First-principles data

formula & symmetry & system & theory & remark & result \\
\hline
Au2AgInSb & P3m1 & - & DFT (r2SCAN) & - & density of states within about 0.2 eV of the Fermi level 0.369 states/eV per atom; Drude plasma energy (mean over directions) 6.243 eV; Drude plasma energy (in the basal plane) 6.543 eV; Drude plasma energy (along c) 5.596 eV; resistivity times mean free path, ρλ (mean over directions) 12.62 10⁻¹⁶ Ω m²; resistivity times mean free path, ρλ (in the basal plane) 11.80 10⁻¹⁶ Ω m² \\
Cu-Mg-Bi compound CuMgBi & C2/m, No. 12 & - & DFT (r2SCAN) & - & density of states within about 0.2 eV of the Fermi level 0.240 states/eV per atom \\
NbMoN (niobium molybdenum nitride) & P4/nmm, No. 129 & - & BLYP & - & density of states within about 0.2 eV of the Fermi level 0.340 states/eV per atom \\
NbV$_2$C (niobium vanadium carbide) & Cmcm, No. 63 & - & DFT (LDA) & - & density of states within about 0.2 eV of the Fermi level 0.526 states/eV per atom \\
Y$_2$Al$_2$Se (yttrium aluminum selenide) & R-3m, No. 166 & - & r2SCAN+SOC & - & density of states within about 0.2 eV of the Fermi level 0.327 states/eV per atom \\
Mo-Pt-Ag compound Mo$_2$Pt$_3$Ag$_3$ & Amm2, No. 38 & - & DFT (PBEsol) & - & density of states within about 0.2 eV of the Fermi level 1.114 states/eV per atom; shear modulus (Hill average) 56.20 GPa; Young's modulus (Hill average) 154.5 GPa; Poisson's ratio (Hill average) 0.375; longitudinal speed of sound in a polycrystal 4.376 km/s; transverse speed of sound in a polycrystal 1.959 km/s \\
Ca$_2$ScWS$_3$O$_3$ & P1, No. 1 & - & vdW-DF-cx & doubtful: a missing or small moment may come from starting with too little spin, or none & density of states within about 0.2 eV of the Fermi level 0.314 states/eV per atom \\
Mg2YSi2 & P4/mmm & +1.6% biaxial strain in the (001) plane & hybrid DFT (HSE06) & - & density of states within about 0.2 eV of the Fermi level 0.263 states/eV per atom; energy relative to the unstrained cell 5.493 meV/atom; mean in-plane stress, positive in tension 2.673 GPa \\
TaNbRh$_2$Pt$_2$Zn$_2$ & C222, No. 21 & - & PBEsol+SOC & - & density of states within about 0.2 eV of the Fermi level 0.380 states/eV per atom \\
Ir-Pd-Cu compound IrPd$_3$Cu$_4$ & P4/mmm, No. 123 & - & PBEsol+SOC & - & density of states within about 0.2 eV of the Fermi level 0.963 states/eV per atom \\
Ti-Ru-Rh-Al compound TiRu$_2$RhAl$_2$ & Cmmm, No. 65 & -1.2% axial strain in the [010] direction & DFT (LDA) & - & density of states within about 0.2 eV of the Fermi level 0.419 states/eV per atom \\
Ta7In & Fm-3m & on the lattice of Zr7In & hybrid DFT (HSE06) & doubtful: the average over energy may be far from the value at the Fermi level itself, and can even change the other way & density of states within about 0.2 eV of the Fermi level 0.970 states/eV per atom \\
rutile WO$_2$ & - & -0.5% isotropic strain within the (100) plane & TM & - & density of states within about 0.2 eV of the Fermi level 0.244 states/eV per atom; energy relative to the unstrained cell 0.697 meV/atom; mean in-plane stress, positive in tension -1.798 GPa \\
Zr$_2$NbVN$_4$ (zirconium niobium vanadium nitride) & P3m1, No. 156 & - & MS-B86bl & doubtful: the average over energy may be far from the value at the Fermi level itself, and can even change the other way & density of states within about 0.2 eV of the Fermi level 0.390 states/eV per atom \\
Zr-Ti-Ga compound Zr$_2$TiGa & P4/mmm, No. 123 & - & DFT (PBEsol) & - & density of states within about 0.2 eV of the Fermi level 0.827 states/eV per atom; mean Fermi velocity 2.920 10⁵ m/s; shear modulus (Hill average) 58.87 GPa; Young's modulus (Hill average) 150.5 GPa; elastic constant C11 162.8 GPa; elastic constant C12 81.52 GPa \\
Ba$_3$MgO (barium magnesium oxide) & Pm-3m, No. 221 & -1% isotropic strain within the (001) plane & DFT (LDA) & - & density of states within about 0.2 eV of the Fermi level 1.022 states/eV per atom; energy relative to the unstrained cell 0.616 meV/atom; mean in-plane stress, positive in tension -0.384 GPa \\
La$_4$PAsSb$_2$ & P2/m, No. 10 & +1% axial strain in the [001] direction & HISS+SOC & - & density of states within about 0.2 eV of the Fermi level 0.051 states/eV per atom; energy relative to the unstrained cell 0.897 meV/atom; uniaxial stress, positive in tension 0.904 GPa \\
ReTiMoS6 & P3m1 & - & DFT (PBEsol) & - & density of states within about 0.2 eV of the Fermi level 0.484 states/eV per atom; largest spin moment on one atom 0.000 μB \\
Hf3Se2 & I4/mmm & - & LAK & - & density of states within about 0.2 eV of the Fermi level 0.279 states/eV per atom \\
W-Pt-Ag compound WPtAg & P4/nmm, No. 129 & -1.2% isotropic strain within the (001) plane & hybrid DFT (HSE06) & - & density of states within about 0.2 eV of the Fermi level 0.346 states/eV per atom; energy relative to the unstrained cell 5.323 meV/atom; mean in-plane stress, positive in tension -4.491 GPa \\
Ta-Cr-Ru compound Ta$_2$CrRu & Fm-3m, No. 225 & - & DFT (r2SCAN) & - & density of states within about 0.2 eV of the Fermi level 0.250 states/eV per atom; mean Fermi velocity 4.845 10⁵ m/s; shear modulus (Hill average) 112.3 GPa; Young's modulus (Hill average) 294.4 GPa; elastic constant C11 488.2 GPa; elastic constant C12 145.3 GPa \\
ordered Sn$_{0.5}$Ge$_{0.5}$ & Cm, No. 8 & - & v2-sregTM & - & density of states within about 0.2 eV of the Fermi level 0.102 states/eV per atom \\
Zr$_3$C$_2$ (zirconium carbide) & R-3c, No. 167 & - & DFT (PBEsol) & - & density of states within about 0.2 eV of the Fermi level 0.568 states/eV per atom; shear modulus (Hill average) 83.04 GPa; Young's modulus (Hill average) 216.7 GPa; elastic constant C11 285.2 GPa; elastic constant C12 158.7 GPa; elastic constant C13 110.3 GPa \\
Mo$_4$AlSiN$_2$ & P-6m2, No. 187 & using the Ti$_4$AlSiN$_2$ cell parameters & DFT (PBEsol) & - & density of states within about 0.2 eV of the Fermi level 0.891 states/eV per atom \\
LaBr2 & R3m & +2.4% biaxial strain in the (0001) plane & rVV10 & doubtful: the average over energy may be far from the value at the Fermi level itself, and can even change the other way & density of states within about 0.2 eV of the Fermi level 1.565 states/eV per atom \\
Nb-Cu-Ag compound Nb$_6$Cu$_3$Ag & Amm2, No. 38 & -2.25% (010) biaxial strain, out-of-plane dimension fixed & BLYP & - & density of states within about 0.2 eV of the Fermi level 0.586 states/eV per atom \\
Cr-Mo-Ru compound CrMo$_3$Ru$_2$ & R-3m, No. 166 & - & TM & doubtful & density of states within about 0.2 eV of the Fermi level 0.680 states/eV per atom \\
CdInBiSe (cadmium indium bismuth selenide) & R3m, No. 160 & - & DFT (r2SCAN) & - & density of states within about 0.2 eV of the Fermi level 0.048 states/eV per atom \\
V-Ta compound VTa$_2$ & P-3m1, No. 164 & - & DFT (r2SCAN) & - & density of states within about 0.2 eV of the Fermi level 1.460 states/eV per atom; mean Fermi velocity 3.333 10⁵ m/s; Drude plasma energy (mean over directions) 6.388 eV; Drude plasma energy (in the basal plane) 6.172 eV; Drude plasma energy (along c) 6.799 eV; resistivity times mean free path, ρλ (mean over directions) 5.623 10⁻¹⁶ Ω m² \\
Y-Ru-Fe-Zn compound Y$_2$RuFeZn & Imm2, No. 44 & - & optB88-vdW & - & density of states within about 0.2 eV of the Fermi level 0.795 states/eV per atom; spin polarisation near the Fermi level -18.75 %; largest spin moment on one atom 1.834 μB \\
Ag-In compound AgIn & Cmcm, No. 63 & - & hybrid DFT (HSE06) & - & density of states within about 0.2 eV of the Fermi level 0.243 states/eV per atom \\
LaCoAl$_4$Ge$_2$ (lanthanum cobalt aluminum germanide) & R-3m, No. 166 & - & optPBE-vdW & - & density of states within about 0.2 eV of the Fermi level 0.386 states/eV per atom \\